Calculated properties

We ran PBE0-D3(BJ) on r2SCAN+rVV10 geometries on the reaction Ta-N + HBr → Ta-Br + H-N of one molecule with one Ta-N bond in non-crystalline Ta₃N₅ (at one 1.9 Å bond picked for a low transition state, with the attacked Ta bonded to 6 N, and the leaving N to 2 Ta at an angle of 145° to the bond) (remark: a learned potential made the glass; the molecule splits at another bond first; the attacked bond doesn't fully break) and found that its computed band gap Eg of the simulation cell (Γ point, product) is 3.01 eV.
We ran PBE0-D3(BJ) on r2SCAN+rVV10 geometries on the reaction In-O + HBr → In-Br + H-O of one molecule with one In-O bond in non-crystalline In₂O₃ (at one 2.24 Å bond picked as typical, with the attacked In bonded to 6 O, and the leaving O to 4 In at angles of 90°, 110° and 167° to the bond) (remark: a learned potential made the glass) and found that its computed band gap at Γ of the host cell before the molecule is added is 2.84 eV.
We ran r2SCAN+rVV10 on the reaction Si-O + HBr → Si-Br + H-O of one molecule with one Si-O bond in amorphous SiOCN with 11% H (modelled as Si40O40N18C10H14) (at one 1.62 Å bond picked as typical, with the attacked Si bonded to 3 O and 1 N, and the leaving O to 2 Si at an angle of 120° to the bond) (remark: the glass is a bond-switching model) and found that its computed band gap at Γ of the host cell before the molecule is added is 4.89 eV and its computed zone-center band gap of the supercell with the intact molecule next to the reaction site is 4.87 eV.
We ran PBE0-D3(BJ) on r2SCAN+rVV10 geometries on the reaction Si-N + HCl → Si-Cl + H-N of one molecule with one Si-N bond in non-crystalline Si₄O₅N₂ (at one 1.84 Å bond picked for a low product, with the attacked Si bonded to 3 O and 1 N, and the leaving N to 3 Si at angles of 110° and 142° to the bond) (remark: a learned potential made the glass) and found that its computed band gap at Γ of the host cell before the molecule is added is 6.07 eV, its computed zone-center band gap of the supercell with the intact molecule next to the reaction site is 6.10 eV, its computed supercell bandgap at the Γ point in the transition state is 6.12 eV and its computed band gap Eg of the simulation cell (Γ point, product) is 6.39 eV.
We ran PBE0-D3(BJ) on r2SCAN+rVV10 geometries on the reaction Sr-O + HCl → Sr-Cl + H-O of one molecule with one Sr-O bond in non-crystalline SrTiO₃ (at one 2.48 Å bond picked for a low transition state, with the attacked Sr bonded to 7 O, and the leaving O to 1 Ti and 3 Sr at angles of 96°, 98° and 156° to the bond) (remark: a learned potential made the glass) and found that its computed band gap at Γ of the host cell before the molecule is added is 5.25 eV.
We ran r2SCAN+rVV10 on the reaction Zr-O + HCl → Zr-Cl + H-O of one molecule with one Zr-O bond in non-crystalline Zr₂Al₂O₇ (at one 2.18 Å bond picked as typical, with the attacked Zr bonded to 7 O, and the leaving O to 1 Al and 3 Zr at angles of 99°, 99° and 131° to the bond) (remark: a learned potential made the glass) and found that its computed band gap at Γ of the host cell before the molecule is added is 4.29 eV.
We ran PBE0-D3(BJ) on r2SCAN+rVV10 geometries on the reaction C-C + HBr → C-Br + H-C of one molecule with one C-C bond in amorphous hydrogenated carbon (a-C:H) containing 36 at.% hydrogen (C₉₆H₅₄ model) (at one 1.58 Å bond picked for a low transition state, with the attacked C bonded to 4 C, and the leaving C to 1 H and 2 C at angles of 110° and 125° to the bond) (remark: the glass is a bond-switching model) and found that its computed band gap at Γ of the host cell before the molecule is added is 3.67 eV and its computed band gap Eg of the simulation cell (Γ point, product) is 3.44 eV.
We ran PBE0-D3(BJ) on r2SCAN+rVV10 geometries on the reaction Si-CH3 + H2S → Si-SH + CH4 of one molecule with one Si-CH3 bond in hydrogenated amorphous SiC with 42 atomic percent hydrogen (simulated as Si₄₀C₄₄H₆₀) (at one 1.89 Å bond picked for a low product, with the attacked Si bonded to 4 C, and the leaving C to 3 H and 1 Si at angles of 104°, 109° and 122° to the bond) (remark: the glass is a bond-switching model) and found that its computed band gap at Γ of the host cell before the molecule is added is 4.32 eV, its computed zone-center band gap of the supercell with the intact molecule next to the reaction site is 4.34 eV and its computed band gap Eg of the simulation cell (Γ point, product) is 4.33 eV.
When the reaction La-O + HBr → La-Br + H-O of one molecule with one La-O bond in amorphous LaAlO3 (at one 2.79 Å bond picked for a low transition state, with the attacked La bonded to 6 O, and the leaving O to 4 La at angles of 87°, 127° and 130° to the bond) is calculated with PBE0-D3(BJ) on r2SCAN+rVV10 geometries (remark: a learned potential made the glass), the computed band gap at Γ of the host cell before the molecule is added is 6.04 eV.
When the reaction Si-O + NH3 → Si-NH2 + H-O of one molecule with one Si-O bond in non-crystalline CaMgSi₂O₆ (at one 1.62 Å bond picked for a low transition state, with the attacked Si bonded to 4 O, and the leaving O to 1 Si, 2 Mg and 1 Ca at angles of 77°, 96° and 147° to the bond) is calculated with PBE0-D3(BJ) on r2SCAN+rVV10 geometries (remark: a learned potential made the glass), the computed band gap at Γ of the host cell before the molecule is added is 6.39 eV and the computed zone-center band gap of the supercell with the intact molecule next to the reaction site is 6.43 eV.
When the reaction Si-O + H2 → Si-H + H-O of one molecule with one Si-O bond in amorphous SiO2 of ordinary density, built by bond switching (at one 1.6 Å bond picked as typical, with the attacked Si bonded to 4 O, and the leaving O to 2 Si at an angle of 147° to the bond) is calculated with PBE0-D3(BJ) on r2SCAN+rVV10 geometries (remark: the glass is a bond-switching model), the computed band gap at Γ of the host cell before the molecule is added is 8.31 eV, the computed zone-center band gap of the supercell with the intact molecule next to the reaction site is 8.36 eV, the computed supercell bandgap at the Γ point in the transition state is 7.06 eV and the computed band gap Eg of the simulation cell (Γ point, product) is 7.96 eV.
When the reaction Ge-S + NH3 → Ge-NH2 + H-S of one molecule with one Ge-S bond in non-crystalline GeS₂ (at one 2.21 Å bond picked as typical, with the attacked Ge bonded to 4 S, and the leaving S to 2 Ge at an angle of 99° to the bond) is calculated with PBE0-D3(BJ) on r2SCAN+rVV10 geometries (remark: a learned potential made the glass), the computed band gap at Γ of the host cell before the molecule is added is 3.29 eV, the computed zone-center band gap of the supercell with the intact molecule next to the reaction site is 3.33 eV, the computed supercell bandgap at the Γ point in the transition state is 3.29 eV and the computed band gap Eg of the simulation cell (Γ point, product) is 3.36 eV.
We ran PBE0-D3(BJ) on r2SCAN+rVV10 geometries on the reaction P=O + HCl → P(Cl)-OH of one molecule with one P=O bond in PSG with a cation fraction P/(P + Si) of 1/9 (model Si₃₂P₄O₇₄) (at one 1.45 Å bond picked as typical, with the attacked P bonded to O at 1.45, O at 1.55, O at 1.55 and O at 1.59 Å, and the double bond's O to 1 P) (remark: the glass is a bond-switching model) and found that its computed band gap at Γ of the host cell before the molecule is added is 7.79 eV, its computed zone-center band gap of the supercell with the intact molecule next to the reaction site is 7.53 eV, its computed supercell bandgap at the Γ point in the transition state is 6.85 eV and its computed band gap Eg of the simulation cell (Γ point, product) is 7.47 eV.
When the reaction Se-Se + HCl → Se-Cl + H-Se of one molecule with one Se-Se bond in amorphous GeSe2 (at one 2.34 Å bond picked for a low transition state and for a low product, with the attacked Se bonded to 1 Se and 1 Ge, and the leaving Se to 1 Se and 1 Ge at an angle of 101° to the bond) is calculated with PBE0-D3(BJ) on r2SCAN+rVV10 geometries (remark: a learned potential made the glass), the computed band gap at Γ of the host cell before the molecule is added is 2.58 eV and the computed zone-center band gap of the supercell with the intact molecule next to the reaction site is 2.58 eV.
We ran PBE0-D3(BJ) on r2SCAN+rVV10 geometries on the reaction Si-OH + CH3OH → Si-OCH3 + H2O of one molecule with one Si-OH bond in amorphous SiO2 with one OH group to six Si (modelled as Si36O75H6) (at one 1.61 Å bond picked as typical, with the attacked Si bonded to 4 O, and the leaving O to 1 H and 1 Si at an angle of 123° to the bond) (remark: the glass is a bond-switching model) and found that its computed band gap at Γ of the host cell before the molecule is added is 8.20 eV, its computed zone-center band gap of the supercell with the intact molecule next to the reaction site is 7.91 eV, its computed supercell bandgap at the Γ point in the transition state is 7.69 eV and its computed band gap Eg of the simulation cell (Γ point, product) is 7.42 eV.
When the reaction Al-O + HF → Al-F + H-O of one molecule with one Al-O bond in non-crystalline MgAl₂O₄ (at one 1.84 Å bond picked for a low transition state, with the attacked Al bonded to 5 O, and the leaving O to 2 Al and 1 Mg at angles of 94° and 141° to the bond) is calculated with PBE0-D3(BJ) on r2SCAN+rVV10 geometries (remark: a learned potential made the glass), the computed band gap at Γ of the host cell before the molecule is added is 6.06 eV and the computed zone-center band gap of the supercell with the intact molecule next to the reaction site is 6.05 eV.
We ran PBE0-D3(BJ) on r2SCAN+rVV10 geometries on the reaction Si-H + HBr → Si-Br + H2 of one molecule with one Si-H bond in hydrogenated amorphous silicon (a-Si:H) containing 10% hydrogen (H₁₂Si₁₀₈ supercell) (at one 1.5 Å bond picked as typical, with the attacked Si bonded to 2 H and 2 Si, and the leaving H to 1 Si) (remark: a learned potential made the glass; the molecule splits at another bond first) and found that its computed band gap Eg of the simulation cell (Γ point, product) is 2.25 eV.
When the reaction La-O + H2S → La-SH + H-O of one molecule with one La-O bond in non-crystalline La₂Si₂O₇ (at one 2.43 Å bond picked as typical, with the attacked La bonded to 6 O, and the leaving O to 1 Si and 2 La at angles of 116° and 136° to the bond) is calculated with PBE0-D3(BJ) on r2SCAN+rVV10 geometries (remark: a learned potential made the glass; the attacked bond doesn't fully break), the computed band gap Eg of the simulation cell (Γ point, product) is 5.98 eV.
When the reaction Al-O + HCl → Al-Cl + H-O of one molecule with one Al-O bond in non-crystalline Al₃O₃N (at one 1.76 Å bond picked as typical, with the attacked Al bonded to 2 O and 2 N, and the leaving O to 3 Al at angles of 93° and 137° to the bond) is calculated with PBE0-D3(BJ) on r2SCAN+rVV10 geometries (remark: a learned potential made the glass), the computed band gap at Γ of the host cell before the molecule is added is 5.47 eV and the computed zone-center band gap of the supercell with the intact molecule next to the reaction site is 5.58 eV.
When the reaction Si-O + HBr → Si-Br + H-O of one molecule with one Si-O bond in borophosphosilicate glass with three B and two P to 14 Si (modelled as Si28B6P4O75) (at one 1.62 Å bond picked as typical, with the attacked Si bonded to 4 O, and the leaving O to 2 Si at an angle of 142° to the bond) is calculated with PBE0-D3(BJ) on r2SCAN+rVV10 geometries (remark: the glass is a bond-switching model), the computed band gap at Γ of the host cell before the molecule is added is 7.73 eV and the computed zone-center band gap of the supercell with the intact molecule next to the reaction site is 6.82 eV.
When the reaction Si-CH3 + CH3OH → Si-OCH3 + CH4 of one molecule with one Si-CH3 bond in low-k organosilicate glass (SiCOH) with a 1:1 CH3:Si ratio (Si₂₂C₂₂O₃₃H₆₆ supercell) (at one 1.85 Å bond picked for a low transition state, with the attacked Si bonded to 2 O and 2 C, and the leaving C to 3 H and 1 Si at angles of 111°, 111° and 112° to the bond) is calculated with PBE0-D3(BJ) on r2SCAN+rVV10 geometries (remark: the glass is a bond-switching model), the computed band gap at Γ of the host cell before the molecule is added is 7.66 eV, the computed zone-center band gap of the supercell with the intact molecule next to the reaction site is 7.39 eV, the computed supercell bandgap at the Γ point in the transition state is 6.51 eV and the computed band gap Eg of the simulation cell (Γ point, product) is 7.76 eV.
When the reaction Ta-O + HBr → Ta-Br + H-O of one molecule with one Ta-O bond in amorphous Ta2O5 (at one 2.01 Å bond picked for a low transition state, with the attacked Ta bonded to 5 O, and the leaving O to 3 Ta at angles of 100° and 141° to the bond) is calculated with PBE0-D3(BJ) on r2SCAN+rVV10 geometries (remark: a learned potential made the glass; the attacked bond doesn't fully break), the computed supercell bandgap at the Γ point in the transition state is 4.72 eV and the computed band gap Eg of the simulation cell (Γ point, product) is 4.51 eV.
When the reaction Ga-O + HBr → Ga-Br + H-O of one molecule with one Ga-O bond in amorphous Ga2O3 (at one 2.01 Å bond picked as typical, with the attacked Ga bonded to 6 O, and the leaving O to 3 Ga at angles of 112° and 136° to the bond) is calculated with PBE0-D3(BJ) on r2SCAN+rVV10 geometries (remark: a learned potential made the glass; the molecule falls apart with no barrier), the computed band gap Eg of the simulation cell (Γ point, product) is 4.12 eV.